First-principles data

Cs2Rh2Se3S [Cm, #8]
functional: DFT-HSE06
formation energy from the elements: -0.9 eV/atom